| Formula | Case | Functional | Remark | Result |
|---|---|---|---|---|
| amorphous indium gallium zinc oxide with an atomic ratio of In:Ga:Zn = 1:1:4 | O atom (bonded to 4 Zn; 3.61 Å from the defect) (the higher in coupling of 2 such) at interstitial H (charge +1; as a hydroxyl; nearest metals Zn at 2.3 Å, Zn at 2.4 Å, Zn at 2.4 Å, Zn at 2.6 Å and Zn at 2.7 Å) | LAK on r2SCAN geometries | such values missed their lab check; a learned potential made the glass; includes a lasting rearrangement of the glass | nuclear quadrupole coupling constant C_Q of ¹⁷O 2.03 MHz |
| a-Al2O3 (7.2 OH/nm²) | N atom (in C6H19AlN3; bonded to 2 C and Al, and to Al of the surface) of reacted Al(NMe2)3 (turned into C6H19AlN3 (with H from the slab, on Al and O)), adsorption density 0.90 nm⁻² | r2SCAN ΔSCF on r2SCAN+rVV10 geometries | its lab check passed, but had no case like this; one small patch, and a learned potential made the glass; the surface is metastable, as it has a lower form; other products may be lower | BE(N 1s) relative to E_vac of the surface prior to adsorption (single-line experimental calibration) 404.14 eV |
| silicon (100)-(2×1) surface whose dimers each carry one NH2 and one H, with NH2 always on the same side of the row | etch step (*Si)2(*SiH)Si(NH2) + HF(g) + H2O(g) → (*Si)2(*SiH)SiF + H2O(g) + NH3(g) (HF replacing NH2, with H2O as the proton's relay), 1.18 nm² slab model | r2SCAN+rVV10 | - | ΔZPE‡ (relative to the adsorbed state) -0.10 eV; ZPE(TS) − ZPE(separated reactants) 0.09 eV; change in zero-point energy on co-adsorption of the two molecules before they react 0.19 eV; zero-point contribution to ΔE_rxn from separated reactants to separated products 0.04 eV |
| gaseous SiMe(OEt)2 | name: diethoxo(methyl)silicon | binary-encounter-Bethe (BEB) theory on Hartree-Fock orbitals with an ωB97M-V threshold | not checked against measurements | electron-impact ionisation rate coefficient for Maxwellian electrons at kT = 2 eV 6e-16 m³/s; electron-impact ionisation rate coefficient for Maxwellian electrons at kT = 3 eV 3.7e-15 m³/s; electron-impact ionisation rate coefficient for Maxwellian electrons at kT = 5 eV 2.2e-14 m³/s; electron-impact ionisation rate coefficient for Maxwellian electrons at kT = 10 eV 1.2e-13 m³/s |